{"formula": "amorphous SiO2 of low density", "case": "reaction Si-O + NH3 → Si-NH2 + H-O of one molecule with one Si-O bond, mean over 3 typical bonds", "xc": "r2SCAN on r2SCAN+rVV10 geometries", "remark": "barely checked against measurements; the glass is a bond-switching model; probably about 0.2 eV too low, to judge by coupled cluster on molecules; at some sites the starting state may be no true minimum; at some sites it includes the molecule's move from another atom, where it may react more easily", "activation barrier (from the molecule's lowest state beside the bond) [eV]": 2.09}
{"formula": "Ge(111) surface with each topmost Ge atom bonded to one H atom", "case": "etch step (*Ge)SiI3 + H(g) → *Ge• + SiHI3(g) (H• breaking the last Si-Ge back bond, from the Si side), 1.25 nm² cell", "xc": "rev-vdW-DF2//r2SCAN+rVV10", "remark": "r2SCAN+rVV10 missed its lab check on barriers; a lower path may exist; a state is metallic, and so sensitive to the k-mesh; any barrier to the etchant's arrival is left out; for an etchant aimed at that atom, though a free one may go elsewhere; semilocal DFT tends to lower or remove radicals' barriers", "activation barrier (from the start of the path) [eV]": 0.14}
{"formula": "bare wurtzite ZnO(10-10)", "case": "etch step Cl2(g) → Cl (on 1 O and 1 Zn) + Cl (on 2 Zn), with the surface's Zn-O formed, and Zn-O parted (Cl2 breaking its Cl-Cl bond), 1.34 nm² cell", "xc": "r2SCAN+rVV10", "remark": "not checked against measurements; a lower path may exist", "activation barrier (from the adsorbed state) [eV]": 0.13, "transition-state energy (relative to the separated reactants) [eV]": -0.73, "reverse barrier [eV]": 0.69}
{"formula": "Si0.5Ge0.5(100):OH,H with OH bonded to each dimer Si and H to each dimer Ge, on alternate sides of the row", "case": "reaction O-H* + Si2Cl6 → O-Si(SiCl3)Cl2* + HCl (first ligand exchange; SiCl3 = trichlorosilyl), 1.22 nm² cell", "xc": "HSE06-D3(BJ)//r2SCAN+rVV10", "remark": "r2SCAN+rVV10 missed its lab check on barriers; one random arrangement of the alloy", "activation barrier (from the adsorbed state) [eV]": 0.57, "transition-state energy (relative to the separated reactants) [eV]": -0.14, "reverse barrier (from the adsorbed products) [eV]": 0.92, "overall barrier (largest rise from any state to a later one, desorption included) [eV]": 0.57}
{"formula": "Si(110) surface with each topmost Si atom bonded to one F atom", "case": "etch step (*Si)(*SiF)SiF2 + F(g) → (*SiF)SiF3 + *Si• (F• breaking the Si-Si back bond; once the site has reacted with 1 F2), 1.25 nm² cell", "xc": "r2SCAN+rVV10", "remark": "this method missed its lab check on barriers; for an etchant aimed at that atom, though a free one may go elsewhere; no saddle was found; semilocal DFT tends to lower or remove radicals' barriers", "activation barrier (from the start of the path) [eV]": 0.00}
{"formula": "amorphous Al2O3 with 7.2 OH per nm²", "case": "reaction O-H* + SiMe3(NMe2) → O-SiMe3* + HNMe2 (first ligand exchange), 1.11 nm² cell", "xc": "RPBE//r2SCAN+rVV10", "remark": "r2SCAN+rVV10 missed its lab check on barriers; one patch of a glass that a learned potential made; the barrier may be largely the molecule's release from another site; the saddle may be that of another motion", "activation barrier (largest rise from a minimum to a saddle) [eV]": 0.41, "transition-state energy (relative to the separated reactants) [eV]": 0.88, "reverse barrier (largest rise from a minimum to a saddle) [eV]": 1.39}